Task: estimate the PET-OMat-S (machine-learned potential) result for ordered Ge₀.₁₂₅Si₀.₈₇₅ (space group Pm, no. 6).
Answer: minimum optical phonon frequency ω_min at the Γ point (imaginary modes negative) 89.21 1/cm

Q: What does PET-OMAD-S (machine-learned potential) give for NbC (niobium carbide) (space group P6₃/mmc, no. 194) (in the NbN lattice)?
A: The minimum optical phonon frequency ω_min at the Γ point (imaginary modes negative) is 157.1 1/cm.

Q: What does SevenNet-l3i5 (machine-learned potential) give for HgZnSe2 (space group P3m1)?
A: The minimum optical phonon frequency ω_min at the Γ point (imaginary modes negative) is 33.86 1/cm.

Q: What does EAM (force field) give for Cu₆WZr (space group Pmm2, no. 25)?
A: The minimum optical phonon frequency ω_min at the Γ point (imaginary modes negative) is 61.81 1/cm.

Task: estimate the PET-OMAD-S (machine-learned potential) result for BiAu₅ (space group R32, no. 155).
Answer: minimum optical phonon frequency ω_min at the Γ point (imaginary modes negative) -34.59 1/cm

Q: What does PBEsol give for ordered Si₀.₂₅Ge₀.₇₅ (space group P6̄m2, no. 187)?
A: The minimum optical phonon frequency ω_min at the Γ point (imaginary modes negative) is 49.77 1/cm.

Q: What does PBE give for HfTiSi (space group F-43m)?
A: The minimum optical phonon frequency ω_min at the Γ point (imaginary modes negative) is -39.51 1/cm.

Task: estimate the PBE result for wurtzite indium antimonide (biaxially strained by -1.6% in the (0001) plane).
Answer: minimum optical phonon frequency ω_min at the Γ point (imaginary modes negative) 28.08 1/cm

Task: estimate the SevenNet-l3i5 (machine-learned potential) result for AlScGaInS₆ (space group R3, no. 146).
Answer: minimum optical phonon frequency ω_min at the Γ point (imaginary modes negative) 77.70 1/cm

Task: estimate the MACE-MPA-0 (machine-learned potential) result for TiSiO4 (space group P-421m).
Answer: minimum optical phonon frequency ω_min at the Γ point (imaginary modes negative) 164.9 1/cm

Task: estimate the PBE result for a nanosheet of HfSTe (strained +1% along both in-plane axes).
Answer: minimum optical phonon frequency ω_min at the Γ point (imaginary modes negative) 84.59 1/cm

Task: estimate the MACE-MPA-0 (machine-learned potential) result for W₄N₃ (space group I4/mmm, no. 139).
Answer: minimum optical phonon frequency ω_min at the Γ point (imaginary modes negative) -218.3 1/cm

Q: What does GFN1-xTB (tight binding) give for a sheet of WSSe (+1% biaxial strain in its plane)?
A: The minimum optical phonon frequency ω_min at the Γ point (imaginary modes negative) is 210.4 1/cm.

Q: What does GFN1-xTB (tight binding) give for AlGa₃In₂P₆ (space group Cm, no. 8)?
A: The minimum optical phonon frequency ω_min at the Γ point (imaginary modes negative) is 41.96 1/cm.

Task: estimate the PET-MAD-S 1.6 (machine-learned potential) result for Y₂MgGeS₆ (space group P6̄m2, no. 187).
Answer: minimum optical phonon frequency ω_min at the Γ point (imaginary modes negative) -53.26 1/cm

Task: estimate the PBE result for Hg₃S₂Se (space group P3m1, no. 156).
Answer: minimum optical phonon frequency ω_min at the Γ point (imaginary modes negative) 20.33 1/cm

Task: estimate the PET-MAD-S 1.6+D3(BJ) (machine-learned potential) result for CaSe₂ (space group I4/mmm, no. 139) (uniaxially strained by +1% along [001]).
Answer: minimum optical phonon frequency ω_min at the Γ point (imaginary modes negative) 20.69 1/cm

Task: estimate the PBE result for a sheet of Hf2Se3S3.
Answer: minimum optical phonon frequency ω_min at the Γ point (imaginary modes negative) 21.19 1/cm

Q: What does WC give for BaKI₃ (space group R3̄, no. 148)?
A: The minimum optical phonon frequency ω_min at the Γ point (imaginary modes negative) is 24.87 1/cm.

Task: estimate the PET-OMat-S (machine-learned potential) result for AgCu₂Ni (space group P4/mmm, no. 123).
Answer: minimum optical phonon frequency ω_min at the Γ point (imaginary modes negative) 121.8 1/cm

Q: What does MACE-MPA-0 (machine-learned potential) give for Sr₂Na₅As₃ (space group I4/mmm, no. 139)?
A: The minimum optical phonon frequency ω_min at the Γ point (imaginary modes negative) is 33.28 1/cm.

Q: What does MACE-MPA-0 (machine-learned potential) give for RuZnAs₂ (space group R3m, no. 160)?
A: The minimum optical phonon frequency ω_min at the Γ point (imaginary modes negative) is 44.72 1/cm.

Q: What does PBEsol give for NiFeSb (space group F-43m) (remark: not the ground state)?
A: The minimum optical phonon frequency ω_min at the Γ point (imaginary modes negative) is 168.6 1/cm.

Q: What does r2SCAN give for LaScGe (space group I4/mmm)?
A: The minimum optical phonon frequency ω_min at the Γ point (imaginary modes negative) is 75.97 1/cm.